At the r2SCAN level, monoclinic Mg<sub>2</sub>GeSiO<sub>6</sub> [Cc, #9] shows a calculated minimum direct energy gap of 4.479 eV.

According to B3LYP, rutile titanium(IV) oxide [P4<sub>2</sub>/mnm, #136] (+0.75% shear strain between [100] and [001]) has a calculated minimum direct energy gap of 3.656 eV. Measurements on unstrained TiO2 (rutile, P42/mnm) find a smallest direct gap of 3.2 eV.